{"formula": "antiperovskite MgCo3C", "xc": "DFT (r2SCAN)", "real part of the relative permittivity at 633 nm": -2.4, "imaginary dielectric function ε_2(633 nm)": 21}
{"formula": "Sr-Pd-In compound Sr2Pd3In", "sg": "No. 166", "xc": "DFT (r2SCAN)", "real part of the relative permittivity at 633 nm": -7.8, "imaginary dielectric function ε_2(633 nm)": 11}
{"formula": "SrPd3Si", "sg": "P4/nmm", "xc": "DFT (r2SCAN)", "real part of the relative permittivity at 633 nm": -3.1, "imaginary dielectric function ε_2(633 nm)": 20}
{"formula": "scandium titanium tin carbide ScTi3Sn2C2", "sg": "No. 156", "xc": "DFT (r2SCAN)", "real part of the relative permittivity at 633 nm": 3.9, "imaginary dielectric function ε_2(633 nm)": 20}
{"formula": "Y8GeTe4S3", "sg": "No. 166", "xc": "r²SCAN+rVV10", "real part of the relative permittivity at 633 nm": 0.11, "imaginary dielectric function ε_2(633 nm)": 11}
{"formula": "barium nickel germanide BaNi2Ge", "sg": "No. 59", "xc": "DFT (r2SCAN)", "real part of the relative permittivity at 633 nm": -1.7, "imaginary dielectric function ε_2(633 nm)": 15}
{"formula": "Ti-Rh compound Ti3Rh5", "sg": "No. 55", "xc": "DFT (r2SCAN)", "real part of the relative permittivity at 633 nm": 11, "imaginary dielectric function ε_2(633 nm)": 30}
{"formula": "Ca-Pd-Sn compound CaPd6Sn6", "sg": "No. 71", "xc": "DFT (r2SCAN)", "real part of the relative permittivity at 633 nm": -1.9, "imaginary dielectric function ε_2(633 nm)": 21}
{"formula": "Pt-In-Sn compound Pt12InSn3", "sg": "No. 123", "xc": "DFT (r2SCAN)", "real part of the relative permittivity at 633 nm": 9.0, "imaginary dielectric function ε_2(633 nm)": 45}
{"formula": "MnRhGa2", "sg": "P4/mmm", "xc": "DFT (r2SCAN)", "real part of the relative permittivity at 633 nm": -0.59, "imaginary dielectric function ε_2(633 nm)": 20}
{"formula": "Sr-Ga compound SrGa3", "sg": "No. 194", "xc": "DFT (r2SCAN)", "real part of the relative permittivity at 633 nm": -2.6, "imaginary dielectric function ε_2(633 nm)": 15}
{"formula": "Co-Pt compound CoPt4", "sg": "No. 87", "xc": "DFT (r2SCAN)", "real part of the relative permittivity at 633 nm": -13, "imaginary dielectric function ε_2(633 nm)": 30}
{"formula": "Sc-Ni-Ru-In compound Sc4Ni2RuIn", "sg": "No. 166", "xc": "DFT (r2SCAN)", "real part of the relative permittivity at 633 nm": 5.2, "imaginary dielectric function ε_2(633 nm)": 11}
{"formula": "YRhCu4", "sg": "Cmmm", "xc": "DFT (r2SCAN)", "real part of the relative permittivity at 633 nm": -10, "imaginary dielectric function ε_2(633 nm)": 27}
{"formula": "Dy-Zn compound DyZn5", "sg": "No. 191", "xc": "DFT (r2SCAN)", "real part of the relative permittivity at 633 nm": 3.9, "imaginary dielectric function ε_2(633 nm)": 23}
{"formula": "Ca2IrPtGe4", "sg": "Amm2", "xc": "DFT (r2SCAN)", "real part of the relative permittivity at 633 nm": 2.3, "imaginary dielectric function ε_2(633 nm)": 13}